Calculated properties

InLuScZn in I4/mmm, no. 139, (110) biaxial strain, ε = -3% by HISS+SOC → density of states within about 0.2 eV of the Fermi level 0.477 states/eV per atom, energy relative to the unstrained cell 8.597 meV/atom, mean in-plane stress, positive in tension -2.446 GPa
Au3AsTe4 in I-42m by HSE12s → density of states within about 0.2 eV of the Fermi level 0.201 states/eV per atom
AlMo4 in I4/m by PBEsol → density of states within about 0.2 eV of the Fermi level 0.561 states/eV per atom, shear modulus (Hill average) 113.3 GPa, Young's modulus (Hill average) 293.1 GPa, elastic constant C11 382.2 GPa, elastic constant C12 150.5 GPa, elastic constant C13 169.8 GPa
Cu3Sn in P6_3/mmc, no. 194, (11-20) biaxial strain, ε = +1.5% by LDA (remark: doubtful) → density of states within about 0.2 eV of the Fermi level 0.277 states/eV per atom
Ru4CuAl5 in P4/mmm by r2SCAN → density of states within about 0.2 eV of the Fermi level 0.549 states/eV per atom
NbRh2Pt in P4/mmm by AM05 → density of states within about 0.2 eV of the Fermi level 0.670 states/eV per atom, mean Fermi velocity 3.713 10⁵ m/s
CSi2Sn3 in Imm2, no. 44 by optB88-vdW → density of states within about 0.2 eV of the Fermi level 0.279 states/eV per atom
Rh3Ta in P6_3/mmc, no. 194 by LDA → density of states within about 0.2 eV of the Fermi level 0.622 states/eV per atom
B1 indium monophosphide, (110) biaxial strain, ε = +0.5% by PBEsol → density of states within about 0.2 eV of the Fermi level 0.534 states/eV per atom, mean Fermi velocity 7.450 10⁵ m/s, energy relative to the unstrained cell 0.528 meV/atom, mean in-plane stress, positive in tension 0.791 GPa
Pt3W2 in I4/mmm, no. 139 by r2SCAN → density of states within about 0.2 eV of the Fermi level 0.719 states/eV per atom, shear modulus (Hill average) 126.5 GPa, Young's modulus (Hill average) 331.8 GPa, elastic constant C11 560.6 GPa, elastic constant C12 109.8 GPa, elastic constant C13 213.1 GPa
WCoPt in Imm2, +2% uniaxial strain along [010] by r2SCAN → density of states within about 0.2 eV of the Fermi level 0.722 states/eV per atom, mean Fermi velocity 4.373 10⁵ m/s, energy relative to the unstrained cell 3.505 meV/atom, uniaxial stress, positive in tension 4.190 GPa
In3NbV2 in C2/m, no. 12 by rev-vdW-DF2 → density of states within about 0.2 eV of the Fermi level 0.869 states/eV per atom
As3B3GaP in P3m1, no. 156 by SCAN → density of states within about 0.2 eV of the Fermi level 0.108 states/eV per atom
CrRh3 in P6_3/mmc, no. 194 by r²SCAN+rVV10 → density of states within about 0.2 eV of the Fermi level 1.077 states/eV per atom, spin polarisation near the Fermi level 26.46 %, largest spin moment on one atom 2.824 μB
Au2GeHgTe4 in I-42m, no. 121, ε_[100] = -1%, uniaxial by AM05 → density of states within about 0.2 eV of the Fermi level 0.150 states/eV per atom
V3Zn in Pm-3n, no. 223, in the V3Au lattice by r2SCAN → density of states within about 0.2 eV of the Fermi level 0.844 states/eV per atom, spin polarisation near the Fermi level 4.40 %, largest spin moment on one atom 0.673 μB